Simulation summary

According to MS0, tetragonal lead orthogermanate (Pb2GeO4) (space group I4/mmm, #139) (at the lattice parameters of Ca2GeO4) has a median energy of optical transitions of 6.583 eV.
According to DFT-PBEsol, trigonal Ba3 Ga3 O14 Sb1 Si2 (space group P321, #150) has a median energy of optical transitions of 10.05 eV.